RPBE predicts that the InNi3(111) surface (space group Pm-3m) has a RPBE adsorption energy of H of -0.62 eV, a RPBE adsorption energy of N of 0.04 eV and a RPBE adsorption energy difference E_ads(H) − E_ads(N) of -0.662 eV.
r2SCAN gives N3TaTh (space group Pnma) a bulk modulus B_0 of 257 GPa.
the study of a defect (r2SCAN, against HSE06's band edges, with one trapped carrier's self-interaction removed) gives Ga on Si's site in keatite (SiO2) (space group P43212) a formation energy of the defect with the Fermi level at mid-gap, under growth conditions that favour it of 0.96 eV.
HSE06 gives delafossite AgLuO2 (space group R-3m) a magnetic moment of 0.00 μ_B/atom.
r2SCAN+rVV10 predicts that the cubic O3PbTi(100) surface (space group Pm-3m) has an ionization energy of 5.66 eV. When O3PbTi (P4mm) is measured, the ionisation energy is 6.9 eV (valence band maximum relative to vacuum).
r2SCAN+rVV10 gives CsLuCdSe3 (space group Cmcm) a ρ of 6.02 g cm⁻³, a signed distance to the hull of all other phases (positive above) of 6 meV atom⁻¹ and a cohesive energy of 4.02 eV atom⁻¹.
r2SCAN+rVV10 predicts that the LaSc3Se6(30-1) surface (space group P21/m) has a surface energy of 0.62 J/m².
DD-RSH-CAM predicts that CF5NS2 (space group P-1) has a calculated energy by which the lowest direct gap exceeds the band gap with the DD-RSH-CAM functional of 0.08 eV.